First-principles data

r²SCAN gives Mg2Cu3Al2 [R-3m] a 3d-projected electron count per Cu site in the occupied bands of 9.8, an occupied Cu 3d band centre relative to EF of -3.88 eV, a 3p-projected electron count per Al site in the occupied bands of 2.9 and an occupied Al 3p band centre relative to EF of -3.71 eV.
r2SCAN+rVV10 predicts that Cs2KCa2Cl7 [I4/mmm] has a 5p-projected electron count per Cs site in the occupied bands of 6.0, an occupied Cs 5p band center relative to the valence band maximum of -5.96 eV, a 3p-projected electron count per K site in the occupied bands of 6.0, an occupied K 3p band center relative to the valence band maximum of -11.81 eV, a 3p-projected electron count per Cl site in the occupied bands of 5.8 and an occupied Cl 3p band center relative to the valence band maximum of -0.93 eV.
r²SCAN predicts that Zr2Zn2Sn [Cmmm] has a 5p-projected electron count per Sn site in the occupied bands of 3.2 and an occupied Sn 5p band centre relative to EF of -3.44 eV.
r²SCAN predicts that YNi3Ga2 [P-62m] has a 4p-projected electron count per Ga site in the occupied bands of 2.5 and an occupied Ga 4p band centre relative to EF of -3.28 eV.